Calculated properties

NTeTi₂ (space group Pmm2), on the lattice of Hf2NTe by PBE => mean nearest-neighbour (NN) spacing 2.430 Å, average distance from the Ti site to its first coordination shell 2.361 Å
GeO₂ (germanium oxide) (space group P2₁3) by LDA (remark: doubtful) => mean nearest-neighbour (NN) spacing 1.740 Å, cell length a 7.141 Å, average nearest-neighbor distance at the 4-coordinate Ge site 1.748 Å
GeO₈Si₂Sn (space group Amm2) by rigid-ion Morse (force field) => V/N 9.6 Å³ per atom
Al3GaN4 (space group Pm-3m) by PET-OMat-S (machine-learned potential) => min. optical phonon freq. at Γ (imag. as negative) 214.5 cm-1
MgO₂Zn (space group Pmn2₁), at 5 GPa by PBEsol => longest Zn–X distance (X = first-shell neighbor) 1.972 Å, volume strain εV -3.436 %
Li₂SO₄ (lithium sulphate) (space group Cmcm) by HSE06@PBE => theoretical VBM–CBM gap 8.23 eV
InN₄Sc₂Y (space group P4/mmm) by PBEsol (remark: doubtful: the gap is so narrow that the bands may be inverted) => directionally averaged hole effective mass (harmonic mean) 0.335 m0
Co₃IrSi₄ (space group R3) by PBE => mass density 8.589 g/cm^3, mean nearest-neighbour (NN) spacing 2.345 Å, cell length a 6.404 Å, cell parameter along the c axis 7.862 Å, average nearest-neighbor distance at the 13-coordinate Ir site 2.622 Å
PbSn (space group Pm-3m) by r2SCAN+rVV10 => density of states within about 0.2 eV of the Fermi energy 0.575 states/eV per atom
CMoNTi₃ (space group Imm2), -3% uniaxial strain along [010] by AM05 => density of states within about 0.2 eV of the Fermi energy 0.582 states/eV per atom
CdCl2-type cobalt dichloride, +1.6% uniaxial strain along [11-20], other dimensions held by HSE06 => max. atomic spin moment ms 2.691 μ_B [measured: unstrained CoCl2 (rhombohedral, R-3m): ordered moment = 3.1 μB (for Co, neutron diffraction)]
B1 silicon carbide by PW91 => density of states within about 0.2 eV of the Fermi energy 0.143 states/eV per atom
NbO₆TiZr (space group P3m1) by LDA => net magnetization 0.10 μB per atom
HfZr3Ru2N6 (space group P-3m1) by MACE-MPA-0 (machine-learned potential) => B0 235 GPa
Ta2N2PF (space group Pc) by PBE+D3(BJ) => mass density 9.108 g/cm^3, mean nearest-neighbour (NN) spacing 2.131 Å, cell length a 6.029 Å, cell parameter along the b axis 5.172 Å, cell parameter along the c axis 5.240 Å, β (conventional cell) 101.0 deg
AlCuP₂Zn (space group Pmmm) by r2SCAN => formation energy 0.09 eV per atom
GaInN₃Sc (space group Cm), +1.6% biaxial strain in the (100) plane by PBEsol => longest Ga–X distance (X = first-shell neighbor) 2.040 Å, lattice strain Δd/d0 of the (100) planes -1.496 %
BaO₆SrZr₂ (space group P4/mmm) by rigid-ion Morse (force field) => V/N 14.6 Å³ per atom
CoNaO₆Si₂ (space group C2/c) by PBE+U => cell length a 9.822 Å, cell parameter along the b axis 8.910 Å, cell parameter along the c axis 5.334 Å, β (conventional cell) 108.3 deg
MoO₄W (space group Cm), at 4.5 GPa by PBE+D3(BJ) => longest Mo–X distance (X = first-shell neighbor) 2.051 Å, volume strain εV -5.691 %
O₆Si₂Zr (space group C222), +3% biaxial strain in the (010) plane by PBE => V/N 17.8 Å³ per atom
Ga₂InP₃ (space group Imm2), -2% biaxial strain in the (001) plane by GFN1-xTB (tight binding) => ΔE vs. the undeformed cell 6.209 meV/atom, average of the two in-plane principal stresses (tension taken as positive) -2.175 GPa
Ag2Cu2Al (space group R3m), +3.6% uniaxial strain along [0001] by EAM (force field) => V/N 15.4 Å³ per atom
Co₄NbTa (space group F4̄3m) by LAK => theoretical VBM–CBM gap 0.00 eV